Calculated properties

Task: estimate the r2SCAN, from the optical spectrum result for BaGe4 (space group I4/mmm).
Answer: ωp,intra 5.93 eV

Q: What does r2SCAN, from the optical spectrum give for Bi5Ca2Sb (space group P4/mmm)?
A: The ωp,intra is 6.74 eV.

Q: What does r2SCAN+rVV10, from the optical spectrum give for LuCsCl3 (space group P63/mmc)?
A: The ωp,intra is 2.69 eV.

Task: estimate the r2SCAN, from the optical spectrum result for FeSi-type BeAu.
Answer: ωp,intra 5.30 eV

Q: What does PBEsol, from the optical spectrum give for PdAs3 (space group Im-3) (wavelength: 633, thickness: 10)?
A: The ωp,intra is 3.33 eV.

Task: estimate the PBEsol, from the optical spectrum result for Al2Pt2Y (space group I4/mmm) (wavelength: 633, thickness: 10).
Answer: ωp,intra 6.11 eV

Task: estimate the r2SCAN, from the optical spectrum result for Al6NiBa7Si7 (space group P-6m2).
Answer: ωp,intra 2.87 eV

Q: What does PBEsol, from the optical spectrum give for AlGaLi (space group Cmmm) (wavelength: 250, thickness: 10)?
A: The ωp,intra is 7.68 eV.

Task: estimate the r2SCAN+rVV10, from the optical spectrum result for half-Heusler PtMgSb (space group F-43m).
Answer: ωp,intra 6.32 eV

Q: What does PBEsol, from the optical spectrum give for NbSi (space group Cmcm) (wavelength: 1550, thickness: 10)?
A: The ωp,intra is 5.40 eV.

Q: What does r2SCAN, from the optical spectrum give for In4TaMoS4 (space group P-6m2)?
A: The ωp,intra is 5.56 eV.

Q: What does r2SCAN, from the optical spectrum give for RhSrSi (space group Pnma)?
A: The ωp,intra is 2.90 eV.